Relaxed structures from a DFT study of the reaction H2S → SH* + H* (dissociative adsorption) on bare TiN(100)

They can include metastable forms and reference structures, such as a clean host or a free molecule. Learned potentials proposed many of the starting structures, and made any amorphous part.

A slab (H2N52STi52), relaxed in r2SCAN+rVV10 with the first 52 atoms held:
107
Lattice="10.77 0 0 0 10.77 0 0 0 22.5" pbc="T T F"
N 0 0 6
Ti 2.071 0.414 6
N 4.142 0.828 6
Ti 6.213 1.243 6
N 8.285 1.657 6
Ti 10.356 2.071 6
N 1.657 2.485 6
Ti 3.728 2.9 6
N 5.799 3.314 6
Ti 7.87 3.728 6
N 9.941 4.142 6
Ti 1.243 4.557 6
N 3.314 4.971 6
Ti 5.385 5.385 6
N 7.456 5.799 6
Ti 9.527 6.213 6
N 0.828 6.628 6
Ti 2.9 7.042 6
N 4.971 7.456 6
Ti 7.042 7.87 6
N 9.113 8.285 6
Ti 0.414 8.699 6
N 2.485 9.113 6
Ti 4.557 9.527 6
N 6.628 9.941 6
Ti 8.699 10.356 6
Ti 0 0 8.112
N 2.071 0.414 8.112
Ti 4.142 0.828 8.112
N 6.213 1.243 8.112
Ti 8.285 1.657 8.112
N 10.356 2.071 8.112
Ti 1.657 2.485 8.112
N 3.728 2.9 8.112
Ti 5.799 3.314 8.112
N 7.87 3.728 8.112
Ti 9.941 4.142 8.112
N 1.243 4.557 8.112
Ti 3.314 4.971 8.112
N 5.385 5.385 8.112
Ti 7.456 5.799 8.112
N 9.527 6.213 8.112
Ti 0.828 6.628 8.112
N 2.9 7.042 8.112
Ti 4.971 7.456 8.112
N 7.042 7.87 8.112
Ti 9.113 8.285 8.112
N 0.414 8.699 8.112
Ti 2.485 9.113 8.112
N 4.557 9.527 8.112
Ti 6.628 9.941 8.112
N 8.699 10.356 8.112
N -0.001 0.002 10.243
Ti 2.071 0.414 10.226
N 4.142 0.829 10.24
Ti 6.213 1.244 10.225
N 8.285 1.658 10.242
Ti 10.353 2.087 10.238
N 1.656 2.485 10.242
Ti 3.725 2.9 10.223
N 5.802 3.315 10.242
Ti 7.887 3.732 10.24
N 9.942 4.142 10.236
Ti 1.226 4.554 10.239
N 3.312 4.97 10.244
Ti 5.39 5.385 10.223
N 7.458 5.799 10.242
Ti 9.53 6.196 10.24
N 0.829 6.627 10.242
Ti 2.901 7.042 10.226
N 4.972 7.456 10.24
Ti 7.043 7.87 10.226
N 9.114 8.282 10.242
Ti 0.414 8.696 10.222
N 2.485 9.113 10.24
Ti 4.557 9.528 10.226
N 6.629 9.942 10.24
Ti 8.699 10.359 10.224
Ti 4.144 0.829 12.235
Ti 8.279 1.65 12.235
Ti 1.662 2.482 12.235
Ti 5.797 3.314 12.235
Ti 3.317 4.97 12.236
Ti 7.451 5.803 12.238
Ti 0.833 6.635 12.234
Ti 4.969 7.457 12.235
Ti 9.113 8.286 12.236
Ti 2.486 9.115 12.235
Ti 6.628 9.939 12.235
Ti 0 10.767 12.236
Ti 9.941 4.143 12.304
N 2.072 0.414 12.392
N 6.212 1.241 12.392
N 10.358 2.059 12.388
N 3.729 2.899 12.392
N 7.857 3.725 12.392
N 1.256 4.56 12.388
N 5.383 5.386 12.391
N 9.525 6.227 12.39
N 2.901 7.044 12.392
N 7.041 7.872 12.391
N 0.416 8.7 12.392
N 4.557 9.527 12.392
N 8.698 10.355 12.392
S 9.898 4.204 15.003
H 0.433 4.456 15.228
H 10.059 2.892 15.266

A slab (H2N52STi52), relaxed in r2SCAN+rVV10 with the first 52 atoms held:
107
Lattice="10.77 0 0 0 10.77 0 0 0 22.5" pbc="T T F"
N 0 0 6
Ti 2.071 0.414 6
N 4.142 0.828 6
Ti 6.214 1.243 6
N 8.285 1.657 6
Ti 10.356 2.071 6
N 1.657 2.485 6
Ti 3.728 2.9 6
N 5.799 3.314 6
Ti 7.87 3.728 6
N 9.942 4.142 6
Ti 1.243 4.557 6
N 3.314 4.971 6
Ti 5.385 5.385 6
N 7.456 5.799 6
Ti 9.527 6.214 6
N 0.828 6.628 6
Ti 2.9 7.042 6
N 4.971 7.456 6
Ti 7.042 7.87 6
N 9.113 8.285 6
Ti 0.414 8.699 6
N 2.485 9.113 6
Ti 4.557 9.527 6
N 6.628 9.942 6
Ti 8.699 10.356 6
Ti 0 0 8.112
N 2.071 0.414 8.112
Ti 4.142 0.828 8.112
N 6.214 1.243 8.112
Ti 8.285 1.657 8.112
N 10.356 2.071 8.112
Ti 1.657 2.485 8.112
N 3.728 2.9 8.112
Ti 5.799 3.314 8.112
N 7.87 3.728 8.112
Ti 9.942 4.142 8.112
N 1.243 4.557 8.112
Ti 3.314 4.971 8.112
N 5.385 5.385 8.112
Ti 7.456 5.799 8.112
N 9.527 6.214 8.112
Ti 0.828 6.628 8.112
N 2.9 7.042 8.112
Ti 4.971 7.456 8.112
N 7.042 7.87 8.112
Ti 9.113 8.285 8.112
N 0.414 8.699 8.112
Ti 2.485 9.113 8.112
N 4.557 9.527 8.112
Ti 6.628 9.942 8.112
N 8.699 10.356 8.112
N -0.001 0.003 10.243
Ti 2.07 0.414 10.226
N 4.142 0.829 10.24
Ti 6.212 1.243 10.225
N 8.285 1.658 10.242
Ti 10.353 2.087 10.238
N 1.656 2.486 10.242
Ti 3.725 2.9 10.223
N 5.802 3.315 10.242
Ti 7.887 3.732 10.239
N 9.942 4.141 10.235
Ti 1.227 4.554 10.239
N 3.311 4.97 10.243
Ti 5.39 5.385 10.223
N 7.457 5.799 10.241
Ti 9.529 6.196 10.239
N 0.828 6.626 10.242
Ti 2.9 7.041 10.226
N 4.971 7.455 10.24
Ti 7.043 7.87 10.226
N 9.114 8.282 10.242
Ti 0.414 8.695 10.222
N 2.485 9.113 10.24
Ti 4.557 9.528 10.225
N 6.629 9.942 10.24
Ti 8.699 10.359 10.223
Ti 4.144 0.829 12.235
Ti 8.28 1.65 12.234
Ti 1.661 2.482 12.236
Ti 5.798 3.314 12.236
Ti 3.317 4.969 12.236
Ti 7.449 5.803 12.236
Ti 0.833 6.634 12.234
Ti 4.969 7.457 12.235
Ti 9.113 8.285 12.236
Ti 2.486 9.115 12.235
Ti 6.627 9.939 12.235
Ti 0 10.767 12.235
Ti 9.941 4.143 12.303
N 2.072 0.414 12.392
N 6.213 1.241 12.393
N 10.358 2.059 12.389
N 3.729 2.899 12.392
N 7.856 3.725 12.389
N 1.255 4.559 12.39
N 5.383 5.386 12.392
N 9.524 6.228 12.389
N 2.901 7.044 12.392
N 7.04 7.872 12.391
N 0.415 8.7 12.392
N 4.556 9.527 12.392
N 8.698 10.354 12.391
S 9.803 4.214 14.988
H 9.973 2.912 15.289
H 0.308 4.504 15.313

A slab (H2N52STi52), relaxed in r2SCAN+rVV10 with the first 52 atoms held:
107
Lattice="10.77 0 0 0 10.77 0 0 0 22.5" pbc="T T F"
N 0 0 6
Ti 2.071 0.414 6
N 4.142 0.828 6
Ti 6.213 1.243 6
N 8.285 1.657 6
Ti 10.356 2.071 6
N 1.657 2.485 6
Ti 3.728 2.9 6
N 5.799 3.314 6
Ti 7.87 3.728 6
N 9.941 4.142 6
Ti 1.243 4.557 6
N 3.314 4.971 6
Ti 5.385 5.385 6
N 7.456 5.799 6
Ti 9.527 6.213 6
N 0.828 6.628 6
Ti 2.9 7.042 6
N 4.971 7.456 6
Ti 7.042 7.87 6
N 9.113 8.285 6
Ti 0.414 8.699 6
N 2.485 9.113 6
Ti 4.557 9.527 6
N 6.628 9.941 6
Ti 8.699 10.356 6
Ti 0 0 8.112
N 2.071 0.414 8.112
Ti 4.142 0.828 8.112
N 6.213 1.243 8.112
Ti 8.285 1.657 8.112
N 10.356 2.071 8.112
Ti 1.657 2.485 8.112
N 3.728 2.9 8.112
Ti 5.799 3.314 8.112
N 7.87 3.728 8.112
Ti 9.941 4.142 8.112
N 1.243 4.557 8.112
Ti 3.314 4.971 8.112
N 5.385 5.385 8.112
Ti 7.456 5.799 8.112
N 9.527 6.213 8.112
Ti 0.828 6.628 8.112
N 2.9 7.042 8.112
Ti 4.971 7.456 8.112
N 7.042 7.87 8.112
Ti 9.113 8.285 8.112
N 0.414 8.699 8.112
Ti 2.485 9.113 8.112
N 4.557 9.527 8.112
Ti 6.628 9.941 8.112
N 8.699 10.356 8.112
N -0.001 0.002 10.235
Ti 2.066 0.418 10.218
N 4.14 0.828 10.242
Ti 6.211 1.257 10.216
N 8.285 1.658 10.241
Ti 10.353 2.07 10.218
N 1.661 2.488 10.239
Ti 3.755 2.909 10.239
Ti 7.839 3.725 10.238
N 9.939 4.14 10.24
Ti 1.252 4.559 10.229
N 3.316 4.972 10.242
Ti 5.389 5.369 10.234
N 7.457 5.797 10.242
Ti 9.523 6.212 10.229
N 0.827 6.629 10.237
Ti 2.905 7.041 10.229
N 4.973 7.453 10.242
Ti 7.04 7.863 10.229
N 9.112 8.286 10.237
Ti 0.414 8.702 10.219
N 2.485 9.116 10.237
Ti 4.557 9.526 10.229
N 6.628 9.944 10.236
Ti 8.701 10.358 10.219
N 5.798 3.313 10.265
Ti 0 0.002 12.233
Ti 4.125 0.805 12.24
Ti 8.309 1.654 12.24
Ti 1.654 2.471 12.232
Ti 9.961 4.133 12.234
Ti 3.221 4.967 12.234
Ti 7.548 5.82 12.235
Ti 0.806 6.639 12.234
Ti 4.958 7.553 12.233
Ti 9.114 8.304 12.233
Ti 2.468 9.118 12.233
Ti 6.638 9.959 12.229
N 2.065 0.415 12.386
N 6.22 1.22 12.362
N 10.357 2.067 12.385
N 3.718 2.898 12.375
Ti 5.821 3.176 12.396
N 7.885 3.732 12.36
N 1.238 4.554 12.4
N 9.533 6.219 12.4
N 2.894 7.048 12.386
N 7.044 7.875 12.387
N 0.412 8.705 12.387
N 4.55 9.537 12.403
N 8.704 10.356 12.385
N 5.368 5.445 12.451
H 5.456 5.171 13.456
S 5.986 3.5 14.871
H 4.714 3.252 15.232

A slab (H2N52STi52), relaxed in r2SCAN+rVV10 with the first 52 atoms held:
107
Lattice="10.77 0 0 0 10.77 0 0 0 22.5" pbc="T T F"
N 0 0 6
Ti 2.071 0.414 6
N 4.142 0.828 6
Ti 6.213 1.243 6
N 8.285 1.657 6
Ti 10.356 2.071 6
N 1.657 2.485 6
Ti 3.728 2.9 6
N 5.799 3.314 6
Ti 7.87 3.728 6
N 9.941 4.142 6
Ti 1.243 4.557 6
N 3.314 4.971 6
Ti 5.385 5.385 6
N 7.456 5.799 6
Ti 9.527 6.213 6
N 0.828 6.628 6
Ti 2.9 7.042 6
N 4.971 7.456 6
Ti 7.042 7.87 6
N 9.113 8.285 6
Ti 0.414 8.699 6
N 2.485 9.113 6
Ti 4.557 9.527 6
N 6.628 9.941 6
Ti 8.699 10.356 6
Ti 0 0 8.112
N 2.071 0.414 8.112
Ti 4.142 0.828 8.112
N 6.213 1.243 8.112
Ti 8.285 1.657 8.112
N 10.356 2.071 8.112
Ti 1.657 2.485 8.112
N 3.728 2.9 8.112
Ti 5.799 3.314 8.112
N 7.87 3.728 8.112
Ti 9.941 4.142 8.112
N 1.243 4.557 8.112
Ti 3.314 4.971 8.112
N 5.385 5.385 8.112
Ti 7.456 5.799 8.112
N 9.527 6.213 8.112
Ti 0.828 6.628 8.112
N 2.9 7.042 8.112
Ti 4.971 7.456 8.112
N 7.042 7.87 8.112
Ti 9.113 8.285 8.112
N 0.414 8.699 8.112
Ti 2.485 9.113 8.112
N 4.557 9.527 8.112
Ti 6.628 9.941 8.112
N 8.699 10.356 8.112
N 0.001 0.005 10.244
Ti 2.089 0.419 10.221
Ti 6.192 1.242 10.223
N 8.283 1.66 10.247
Ti 10.358 2.1 10.23
N 1.657 2.487 10.249
Ti 3.727 2.871 10.235
N 5.804 3.314 10.248
Ti 7.9 3.734 10.233
N 9.943 4.141 10.236
Ti 1.217 4.552 10.232
N 3.312 4.964 10.245
Ti 5.391 5.378 10.227
N 7.458 5.798 10.246
Ti 9.533 6.183 10.231
N 0.829 6.626 10.246
Ti 2.901 7.043 10.229
N 4.97 7.46 10.244
Ti 7.041 7.869 10.23
N 9.113 8.281 10.243
Ti 0.414 8.694 10.23
N 2.485 9.113 10.244
Ti 4.551 9.558 10.238
N 6.627 9.943 10.244
Ti 8.694 10.363 10.225
N 4.141 0.829 10.262
Ti 8.298 1.663 12.242
Ti 5.794 3.307 12.245
Ti 3.319 4.974 12.234
Ti 7.457 5.795 12.245
Ti 0.829 6.627 12.246
Ti 4.972 7.452 12.237
Ti 9.111 8.289 12.236
Ti 2.484 9.119 12.243
Ti 6.627 9.949 12.241
Ti 10.762 10.761 12.231
N 2.05 0.406 12.322
N 6.232 1.246 12.326
Ti 1.655 2.48 12.255
N 10.359 2.06 12.364
N 3.725 2.913 12.362
N 7.862 3.724 12.363
N 1.254 4.561 12.361
N 5.386 5.385 12.385
N 9.525 6.225 12.363
N 2.901 7.041 12.386
N 7.043 7.871 12.386
N 0.413 8.699 12.389
N 4.558 9.52 12.378
N 8.698 10.357 12.386
Ti 4.14 0.834 12.473
Ti 9.944 4.144 12.468
H 9.94 4.156 14.217
S 4.069 1.061 14.882
H 4.337 10.564 15.244

A slab (H2N52STi52), relaxed in r2SCAN+rVV10 with the first 52 atoms held:
107
Lattice="10.77 0 0 0 10.77 0 0 0 22.5" pbc="T T F"
N 0 0 6
Ti 2.071 0.414 6
N 4.142 0.828 6
Ti 6.213 1.243 6
N 8.285 1.657 6
Ti 10.356 2.071 6
N 1.657 2.485 6
Ti 3.728 2.9 6
N 5.799 3.314 6
Ti 7.87 3.728 6
N 9.941 4.142 6
Ti 1.243 4.557 6
N 3.314 4.971 6
Ti 5.385 5.385 6
N 7.456 5.799 6
Ti 9.527 6.213 6
N 0.828 6.628 6
Ti 2.9 7.042 6
N 4.971 7.456 6
Ti 7.042 7.87 6
N 9.113 8.285 6
Ti 0.414 8.699 6
N 2.485 9.113 6
Ti 4.557 9.527 6
N 6.628 9.941 6
Ti 8.699 10.356 6
Ti 0 0 8.112
N 2.071 0.414 8.112
Ti 4.142 0.828 8.112
N 6.213 1.243 8.112
Ti 8.285 1.657 8.112
N 10.356 2.071 8.112
Ti 1.657 2.485 8.112
N 3.728 2.9 8.112
Ti 5.799 3.314 8.112
N 7.87 3.728 8.112
Ti 9.941 4.142 8.112
N 1.243 4.557 8.112
Ti 3.314 4.971 8.112
N 5.385 5.385 8.112
Ti 7.456 5.799 8.112
N 9.527 6.213 8.112
Ti 0.828 6.628 8.112
N 2.9 7.042 8.112
Ti 4.971 7.456 8.112
N 7.042 7.87 8.112
Ti 9.113 8.285 8.112
N 0.414 8.699 8.112
Ti 2.485 9.113 8.112
N 4.557 9.527 8.112
Ti 6.628 9.941 8.112
N 8.699 10.356 8.112
N -0.001 0.007 10.248
Ti 2.064 0.44 10.226
N 4.14 0.828 10.243
Ti 6.211 1.245 10.228
N 8.291 1.662 10.248
Ti 10.377 2.103 10.236
Ti 3.695 2.895 10.223
N 5.799 3.314 10.244
Ti 7.903 3.734 10.225
N 9.942 4.143 10.24
Ti 1.221 4.526 10.235
N 3.308 4.966 10.248
Ti 5.39 5.382 10.231
N 7.459 5.799 10.244
Ti 9.534 6.188 10.228
N 0.829 6.621 10.249
Ti 2.897 7.031 10.231
N 4.971 7.452 10.241
Ti 7.044 7.871 10.231
N 9.116 8.283 10.243
Ti 0.415 8.7 10.229
N 2.484 9.115 10.243
Ti 4.556 9.524 10.228
N 6.629 9.944 10.241
Ti 8.702 10.366 10.23
N 1.655 2.486 10.267
Ti 0.006 0.002 12.248
Ti 4.142 0.829 12.237
Ti 8.282 1.659 12.243
Ti 5.801 3.315 12.231
Ti 3.313 4.961 12.248
Ti 7.456 5.799 12.243
Ti 0.828 6.632 12.244
Ti 4.969 7.451 12.239
Ti 9.115 8.292 12.235
Ti 2.485 9.105 12.235
Ti 6.63 9.943 12.238
N 2.08 0.397 12.337
N 10.347 2.066 12.346
N 3.745 2.897 12.336
N 1.244 4.568 12.343
N 6.213 1.243 12.386
N 7.857 3.727 12.355
Ti 9.931 4.152 12.449
N 5.386 5.382 12.388
N 9.523 6.229 12.356
N 2.9 7.039 12.388
N 7.043 7.872 12.388
N 0.416 8.699 12.389
N 4.557 9.525 12.386
N 8.699 10.359 12.388
Ti 1.662 2.48 12.507
H 9.882 4.188 14.207
S 1.77 2.422 14.894
H 0.648 3.17 15.009

A slab (H2N52STi52), relaxed in r2SCAN+rVV10 with the first 52 atoms held:
107
Lattice="10.77 0 0 0 10.77 0 0 0 22.5" pbc="T T F"
N 0 0 6
Ti 2.071 0.414 6
N 4.142 0.828 6
Ti 6.214 1.243 6
N 8.285 1.657 6
Ti 10.356 2.071 6
N 1.657 2.485 6
Ti 3.728 2.9 6
N 5.799 3.314 6
Ti 7.87 3.728 6
N 9.942 4.142 6
Ti 1.243 4.557 6
N 3.314 4.971 6
Ti 5.385 5.385 6
N 7.456 5.799 6
Ti 9.527 6.214 6
N 0.828 6.628 6
Ti 2.9 7.042 6
N 4.971 7.456 6
Ti 7.042 7.87 6
N 9.113 8.285 6
Ti 0.414 8.699 6
N 2.485 9.113 6
Ti 4.557 9.527 6
N 6.628 9.942 6
Ti 8.699 10.356 6
Ti 0 0 8.112
N 2.071 0.414 8.112
Ti 4.142 0.828 8.112
N 6.214 1.243 8.112
Ti 8.285 1.657 8.112
N 10.356 2.071 8.112
Ti 1.657 2.485 8.112
N 3.728 2.9 8.112
Ti 5.799 3.314 8.112
N 7.87 3.728 8.112
Ti 9.942 4.142 8.112
N 1.243 4.557 8.112
Ti 3.314 4.971 8.112
N 5.385 5.385 8.112
Ti 7.456 5.799 8.112
N 9.527 6.214 8.112
Ti 0.828 6.628 8.112
N 2.9 7.042 8.112
Ti 4.971 7.456 8.112
N 7.042 7.87 8.112
Ti 9.113 8.285 8.112
N 0.414 8.699 8.112
Ti 2.485 9.113 8.112
N 4.557 9.527 8.112
Ti 6.628 9.942 8.112
N 8.699 10.356 8.112
Ti 2.054 0.422 10.213
N 4.141 0.827 10.238
Ti 6.214 1.245 10.218
N 8.286 1.663 10.244
Ti 10.362 2.095 10.227
Ti 3.703 2.895 10.234
N 5.799 3.314 10.241
Ti 7.898 3.74 10.226
N 9.939 4.147 10.233
Ti 1.216 4.533 10.241
N 3.305 4.962 10.249
Ti 5.386 5.381 10.23
N 7.458 5.802 10.245
Ti 9.536 6.196 10.228
N 0.828 6.624 10.247
Ti 2.896 7.027 10.226
N 4.973 7.452 10.241
Ti 7.05 7.874 10.232
N 9.118 8.287 10.249
Ti 0.411 8.71 10.237
N 2.487 9.109 10.241
Ti 4.562 9.523 10.227
N 6.636 9.945 10.24
Ti 8.721 10.367 10.239
N 0.002 0.009 10.275
N 1.651 2.481 10.277
Ti 4.153 0.827 12.229
Ti 8.28 1.666 12.239
Ti 5.791 3.314 12.231
Ti 3.306 4.952 12.246
Ti 7.458 5.803 12.242
Ti 0.828 6.625 12.245
Ti 4.971 7.45 12.237
Ti 9.124 8.306 12.247
Ti 2.491 9.101 12.231
Ti 6.634 9.942 12.236
N 2.128 0.373 12.252
N 10.305 2.106 12.26
Ti 0.022 0.027 12.379
N 6.214 1.244 12.381
Ti 1.631 2.448 12.387
N 3.725 2.889 12.394
N 7.847 3.733 12.352
N 1.245 4.553 12.383
N 5.384 5.382 12.388
N 9.524 6.228 12.362
N 2.903 7.033 12.385
N 7.046 7.874 12.388
N 0.424 8.702 12.396
N 4.565 9.52 12.385
N 8.703 10.368 12.402
Ti 9.933 4.154 12.455
H 9.877 4.087 14.209
S 0.968 1.151 14.586
H 10.733 1.93 15.037
